Calculated properties

With r2SCAN with semicore states, we obtain for an O atom (bonded to 2 In and 2 Zn at 2.06 to 2.21 Å) in amorphous InGaZnO4 (cooled at 270 K/ps) (defect-free, quenched sample 6) (remark: such values missed their lab check; a learned potential made the glass) an oxygen-17 quadrupolar coupling C_Q of 4.62 MHz.